Calculations on CH3C(CH)N adsorbed on Co(0001) with rev-vdW-DF2 yield a nearest-neighbour C_ads–Co_surf distance of 1.94 Å, a nearest-neighbour N_ads–Co_surf distance of 1.85 Å, a longest C-H bond length in the adsorbate of 1.11 Å, a longest C-C bond length in the adsorbate of 1.50 Å and a C–N bond length in the adsorbate of 1.38 Å.
With rev-vdW-DF2, we obtain for adsorbed CH2CHCCH on Al/Co-terminated CoAl(110) a nearest-neighbour C_ads–Co_surf distance of 1.94 Å, a nearest-neighbour C_ads–Al_surf distance of 2.15 Å, a nearest-neighbour H_ads–Co_surf distance of 1.78 Å, a longest C-H bond length in the adsorbate of 1.16 Å and a longest C-C bond length in the adsorbate of 1.45 Å.